Computed values

At the r²SCAN level, Cu4Zn5Al in C2/m shows a dNN(Cu–Al) of 2.49 Å and a dNN(Cu–Zn) of 2.50 Å.
According to r²SCAN, HfZrTiNi3PdAs4 in Pm has a dNN(Ni–As) of 2.35 Å, a dNN(Pd–As) of 2.49 Å, a dNN(Ti–As) of 2.50 Å, a dNN(Hf–Ni) of 2.71 Å and a dNN(Zr–As) of 2.71 Å.
According to r²SCAN, HfMnGe in P4/nmm has a dNN(Mn–Ge) of 2.60 Å and a dNN(Hf–Ge) of 2.76 Å.
At the r²SCAN level, Ti8V2Co in C2/m shows a dNN(Ti–Co) of 2.50 Å and a dNN(Ti–V) of 2.62 Å.
According to r²SCAN, Ca2Ir3ZnGe4 in P-4m2 has a dNN(Ir–Ge) of 2.45 Å, a dNN(Zn–Ge) of 2.54 Å and a dNN(Ca–Ge) of 3.19 Å.
At the r²SCAN level, HfBe5 in P6/mmm shows a shortest Be–Be bond length of 2.16 Å and a dNN(Hf–Be) of 2.61 Å.
According to r²SCAN, WRh3Ga2 in P4/mmm has a dNN(Rh–Ga) of 2.59 Å and a dNN(W–Rh) of 2.74 Å.
According to r²SCAN, MgRh2Sb in Fm-3m has a dNN(Mg–Rh) of 2.73 Å and a dNN(Rh–Sb) of 2.73 Å.
According to r2SCAN+rVV10, In2Se in Cmcm has a dNN(In–Se) of 2.86 Å.
According to r²SCAN, Na3TiF8 in Cmcm has a dNN(Ti–F) of 1.85 Å, a shortest F–F bond length of 1.98 Å and a dNN(Na–F) of 2.16 Å.
According to r²SCAN, YPd5Ga7 in Imm2 has a shortest Ga–Ga bond length of 2.48 Å, a dNN(Pd–Ga) of 2.49 Å and a dNN(Y–Ga) of 2.94 Å.
At the r2SCAN+rVV10 level, Ba2Ag2Te3 in C2/m shows a dNN(Ag–Te) of 2.87 Å and a dNN(Ba–Te) of 3.40 Å.
At the r2SCAN+rVV10 level, RbAg2BiBr6 in R3 shows a dNN(Ag–Br) of 2.79 Å, a dNN(Bi–Br) of 2.83 Å and a dNN(Rb–Br) of 3.31 Å.
At the r²SCAN level, CoRh3 in Imm2 shows a shortest Rh–Rh bond length of 2.61 Å and a dNN(Co–Rh) of 2.62 Å.
According to r²SCAN, BaVSbO6 in P-31c has a dNN(V–O) of 1.88 Å, a dNN(Sb–O) of 1.98 Å and a dNN(Ba–O) of 2.71 Å.
According to r²SCAN, Y4CuGe8 in Pmm2 has a dNN(Cu–Ge) of 2.35 Å, a shortest Ge–Ge bond length of 2.49 Å and a dNN(Y–Ge) of 2.97 Å.
According to r2SCAN+rVV10, K2PtTe2 in Immm has a dNN(Pt–Te) of 2.65 Å and a dNN(K–Pt) of 3.49 Å.
At the r²SCAN level, La2Co3ZnGe4 in P-4m2 shows a dNN(Co–Ge) of 2.38 Å, a dNN(Zn–Ge) of 2.57 Å and a dNN(La–Ge) of 3.18 Å.
At the r2SCAN+U+rVV10 level, MoF4 in Fmmm shows a dNN(Mo–F) of 1.88 Å.
According to r2SCAN+rVV10, BaTh2S5 in P21/c has a dNN(Th–S) of 2.75 Å and a dNN(Ba–S) of 3.09 Å.
At the r²SCAN level, TiTaPd2 in P4/mmm shows a dNN(Ti–Pd) of 2.78 Å and a shortest Ta–Ta bond length of 2.81 Å.
According to r²SCAN, BaPb2HgF8 in Pmmm has a dNN(Hg–F) of 2.38 Å, a dNN(Pb–F) of 2.49 Å and a dNN(Ba–F) of 2.61 Å.
According to r²SCAN, SrCuCrS3 in P21/m has a dNN(Cu–S) of 2.28 Å, a dNN(Cr–S) of 2.41 Å and a dNN(Sr–S) of 2.98 Å.
At the r2SCAN+U level, Cs3SrPu2Cl9 in P-3m1 shows a dNN(Pu–Cl) of 2.83 Å, a dNN(Sr–Cl) of 2.83 Å and a dNN(Cs–Cl) of 3.96 Å.